crystal, space group, case, method, result
Li4Ni3SnO8, C2/m, -, r2SCAN+U, D_calc 5.15 g/cm^3; energy relative to competing phases 23 meV per atom
FePd2Te2, Ibam, no spin, r2SCAN, D_calc 9.47 g/cm^3; cohesive energy Ec 3.59 eV/atom; density of states at the Fermi level 0.541 per eV per atom
Na2CeHgO4, P2/c, no spin, r2SCAN, D_calc 6.37 g/cm^3; cohesive energy Ec 4.32 eV/atom
LaPt, Fm-3m, -, PBE, D_calc 10.14 g/cm^3; energy relative to competing phases 33 meV per atom; cohesive energy Ec 6.02 eV/atom; density of states at the Fermi level 0.55 per eV per atom
AgBiSn2Se4, Cmmm, -, r2SCAN+rVV10, net magnetic moment μ 0.00 μB per atom
Mn3Ni8Sb5, Pm-3m, -, r2SCAN, largest local moment 3.92 Bohr magnetons; magnetisation μ0M 0.67 T; abs(P(EF)) 3 %; min(E_non-FM) − EFM 51 meV per magnetic atom
SnSO3, R-3, -, r2SCANh, formation energy -1.20 eV/atom
CsAtF, I4/mmm, -, r2SCAN+rVV10, net magnetic moment μ 0.00 μB per atom